Calculated properties

With HSE06, on the structure from r2SCAN+rVV10, of the electrons alone, at long wavelengths, we obtain for NaYS$_2$ (sodium yttrium sulfide) (No. 166) a refractive index in HSE06 of 2.153 and a birefringence in HSE06 of 0.227.